DFT results

Calculations on an O atom (bonded to 1 In and 2 Ga; 2.95 Å from the defect) at an O vacancy holding two H (charge 0; as two H on metals; the missing O was bonded to 1 In and 3 Zn; nearest metals Zn at 1.9 Å, In at 2.0 Å, Zn at 2.1 Å, Zn at 2.9 Å and Zn at 3.1 Å) in InGaZnO4 (amorphous, low density, 4.75 g/cm³) with HSE06 on r2SCAN geometries (remark: such values missed their lab check; a learned potential made the glass) yield a quadrupole coupling C_Q of ¹⁷O of 6.37 MHz.
With r²SCAN, we obtain for an O atom (bonded to 1 In and 2 Ga; 3.38 Å from the defect) at an O vacancy (charge 0; the missing O was bonded to 1 In, 1 Ga and 2 Zn; nearest metals In at 1.5 Å, Ga at 1.8 Å, Zn at 1.8 Å, Zn at 2.8 Å and Ga at 3.7 Å) in In-Ga-Zn oxide (amorphous, 2:1:1 metal atomic ratio) (remark: such values missed their lab check; a learned potential made the glass; the sign means little, as η is near 1) a quadrupole coupling C_Q of ¹⁷O of 4.93 MHz and a field-gradient asymmetry η of 0.93.
With LAK on r2SCAN geometries, we obtain for an O atom (bonded to 3 In and 1 Ga; 3.94 Å from the defect) at interstitial H (charge -1; as a hydroxyl; nearest metals In at 2.7 Å, In at 2.7 Å, In at 3.0 Å, In at 3.3 Å and In at 3.5 Å) in In-Ga-Zn oxide (amorphous, 3:1:1 metal atomic ratio) (remark: such values missed their lab check; a learned potential made the glass; it may ionize in a larger cell; metals trap two of the electrons, and in HSE06 such forms are almost never as stable as charge +1) a quadrupole coupling C_Q of ¹⁷O of -1.61 MHz.
Calculations on an O atom (bonded to 2 In and 2 Zn at 1.97 to 2.29 Å) in In-Ga-Zn oxide (amorphous, 4:1:1 metal atomic ratio) (pristine structure from quench run 2) with r²SCAN (remark: such values missed their lab check; a learned potential made the glass; the sign means little, as η is near 1) yield a quadrupole coupling C_Q of ¹⁷O of -3.19 MHz and a field-gradient asymmetry η of 0.95.